Computed values

Task: estimate the SCAN result for tetragonal NaK2I3 (I4/mmm) (remark: doubtful: it includes the strain energy of another functional's geometry).
Answer: formation energy -1.72 eV per atom

Q: What does DFT (PBEsol) give for orthorhombic BaSrPt2Ga2Sn4 (Amm2)?
A: The formation energy is -0.71 eV per atom.

Q: What does AM05 give for YRu2AsSi (I4mm)?
A: The formation energy is -0.89 eV per atom.

Q: What does hybrid DFT (HSE06) give for Sc3NiGa2Al3 (P-62m) (remark: doubtful: it includes the strain energy of another functional's geometry)?
A: The formation energy is -0.76 eV per atom.

Q: What does hybrid DFT (HSE06) give for monoclinic Ga3AlN3As (Pm)?
A: The formation energy is -0.42 eV per atom.

Q: What does DFT-LDA give for chalcostibite CuSbS2 (Pnma) (remark: doubtful: it includes the strain energy of another functional's geometry)?
A: The formation energy is -0.34 eV per atom.
Experimentally, it has a formation enthalpy of -119 kJ/mol (298 K, EMF).

Q: What does hybrid DFT (HSE06) give for tetragonal TaNb2C3 (P4/nmm) (remark: doubtful: it includes the strain energy of another functional's geometry)?
A: The formation energy is -0.72 eV per atom.

Task: estimate the DFT (r2SCAN) result for Y2RuSi2 (P4/mbm).
Answer: formation energy -0.83 eV per atom

Task: estimate the MACE-MPA-0+D3(BJ) (machine-learned potential) result for monoclinic ordered InSe0.25S0.75 (Cm).
Answer: formation energy -0.58 eV per atom

Q: What does DFT (PBEsol) give for orthorhombic TaMo2 (Cmcm)?
A: The formation energy is -0.16 eV per atom.

Task: estimate the DFT (r2SCAN) result for rhombohedral KAcSeTe (R3m).
Answer: formation energy -1.93 eV per atom

Task: estimate the DFT (r2SCAN) result for tetragonal Ti4NiCu3 (P4mm).
Answer: formation energy -0.19 eV per atom

Q: What does DFT-LDA give for triclinic Cs2SeSO5 (P1) (remark: doubtful: it includes the strain energy of another functional's geometry)?
A: The formation energy is -1.67 eV per atom.

Q: What does DFT (r2SCAN) give for hexagonal RhNiP (P-62m)?
A: The formation energy is -0.64 eV per atom.

Q: What does DFT (PBEsol) give for hexagonal PdAlO2 (P63/mmc)?
A: The formation energy is -2.06 eV per atom.

Q: What does hybrid DFT (HSE06) give for orthorhombic ordered Ga0.5Al0.5As (Pmc21) (remark: doubtful: it includes the strain energy of another functional's geometry)?
A: The formation energy is -0.54 eV per atom.